## disilicon dinitride oxide (Cmc2$_{1}$), substitutional Cu on the Si site, charge +1, spin 2, about C1 symmetry, nucleus: Cu with 1 O at 1.78 Å and 3 N at 1.85 to 1.97 Å, part of the defect and with the most spin
DD-PBE0 on HSE06 geometries results
remark: transition-metal guests' couplings missed their lab check; the orbital term is left out, and may be large
axial ⁶³Cu hyperfine coupling b (A∥ = a + 2b): -51.6 MHz

## aminated monoclinic HfO2(001), with 3.8 bridging NH2 and 3.8 bridging OH per nm², reaction N-H* + Hf(NMe2)4 → N-Hf(NMe2)3* + HNMe2 (first ligand exchange), surface supercell of 1.06 nm²
transition-state theory on r2SCAN+rVV10 results
remark: this method missed its lab check on barriers
log10 of the rate constant of crossing the barrier in s⁻¹ (from the adsorbed state, 100 °C): 5.8
log10 of the rate constant of crossing the barrier in s⁻¹ (from the adsorbed state, 200 °C): 7.3
log10 of the rate constant of crossing the barrier in s⁻¹ (from the adsorbed state, 300 °C): 8.2
log10 of the rate constant of crossing the barrier in s⁻¹ (from the adsorbed state, 400 °C): 8.9

## dissociation of adsorbed CH$_{3}$N(CH$_{3}$)CH$_{2}$CHN(CH$_{3}$)CH$_{3}$ into CH$_{3}$N(CH$_{3}$)CH$_{2}$CHN(CH$_{2}$)CH$_{3}$* and H* on Si-terminated NiSi$_{2}$(111)
harmonic transition-state theory on RPBE//rev-vdW-DF2 results
log10 of the forward rate constant in s⁻¹ (200 °C): 2.4
log10 of the forward rate constant in s⁻¹ (300 °C): 4.2
log10 of the forward rate constant in s⁻¹ (400 °C): 5.5
log10 of the backward rate constant in s⁻¹ (300 °C, per site at unit coverages): 4.2

## bare TiN(100), reaction Ru(dmbd)(CO)3 → Ru(dmbd)(CO)2* + CO* (Ru(dmbd)(CO)3 = tricarbonyl(2,3-dimethylbutadiene)ruthenium) at a full inhibitor layer of butanal (bound by butanal → C4H7O* + ½ H2; 5.6 per nm²), less one molecule per cell,, 1.78 nm² cell, gas at 10 Pa
transition-state theory on optB88-vdW//r2SCAN+rVV10 results
remark: not checked against measurements; a higher saddle may lie on the way; a spectator ligand has slipped on or left its metal; from a constrained structure, not a true saddle; its electronic state is in doubt; with estimated vibrations
Arrhenius activation energy of the reaction from the adsorbed state (250 °C): 2.13 eV
log10 of the rate constant of the reaction from the adsorbed state in s⁻¹ (250 °C): -8.7
log10 of the forward rate per site in s⁻¹, ignoring the reverse reaction (250 °C): -16.4

## diamond cubic Si (Fd-3m), interstitial Ta, charge +1, spin 1, about C3v symmetry, nucleus: Ta with 10 Si at 2.44 to 2.81 Å, part of the defect and with the most spin
PBEsol on HSE06 geometries results
remark: the ground state is unsure; sensitive to the k-mesh
net spin on the atom (in its Voronoi cell): 0.360 electrons

## monoclinic (P21/c) Hf0.5Zr0.5O2 with La on 12.5% of the cation sites, Ce on 6.25% of the cation sites and compensating vacancies on 3.12% of the O sites, stress-free, one quasi-random Hf13Zr13La4Ce2O62 cell
LDA results
remark: not checked against measurements; the polar phase is strongly distorted
energy relative to the polar Pca21 phase: 42.9 meV per formula unit

## amorphous In-Ga-O with In:Ga = 1:1, In atom (bonded to 6 O; 3.24 Å from the defect) at interstitial H (charge -1; as H on metal; nearest metals Ga at 1.6 Å, Ga at 2.0 Å, Ga at 2.8 Å, In at 3.2 Å and In at 3.2 Å)
LAK on r2SCAN geometries results
remark: such values missed their lab check, which had only other elements; a learned potential made the glass; usually not the lowest form at this charge
quadrupole coupling C_Q of ¹¹⁵In: -241 MHz

## the gas-phase dissociative electron attachment e⁻ + GaH(NMe3) → Ga(NMe3) + H⁻
r2SCAN-D4//ωB97X-D3(BJ) results
remark: not checked against measurements
thermochemical threshold energy at 0 K: 2.14 eV